Task: estimate the r2SCAN result for a Zn atom (bonded to 3 O; to 4 O without the defect; 2.77 Å from the defect) at an O vacancy holding one H (charge +1; as H on metal; the missing O was bonded to 5 Zn; nearest metals Zn at 2.1 Å, Zn at 2.1 Å, Zn at 2.4 Å, Zn at 2.4 Å and Zn at 2.8 Å) in amorphous gallium zinc oxide with an atomic Ga:Zn ratio of 1:5 (remark: not checked against measurements; a learned potential made the glass; without the cell's charged background, about 0.2 eV higher per unit of positive charge; with the core hole its sign may differ).
Answer: initial-state zinc 1s core-electron binding energy minus its mean value in the film without defects 0.99 eV and initial-state zinc 1s core-electron binding energy minus that of the same atom without the defect 0.46 eV

Task: estimate the r2SCAN result for a Zn atom (bonded to 5 O; to 4 O without the defect; 3.64 Å from the defect) at an O vacancy (charge 0; the missing O was bonded to 2 Ga and 1 Zn; nearest metals Zn at 1.3 Å, Ga at 1.6 Å, Ga at 2.8 Å, Ga at 3.2 Å and Ga at 3.5 Å) in amorphous gallium zinc oxide with an atomic Ga:Zn ratio of 2:1 (remark: not checked against measurements; a learned potential made the glass; includes a lasting rearrangement of the glass; with the core hole its sign may differ).
Answer: initial-state zinc 1s core-electron binding energy minus its mean value in the film without defects -0.22 eV and initial-state zinc 1s core-electron binding energy minus that of the same atom without the defect 0.37 eV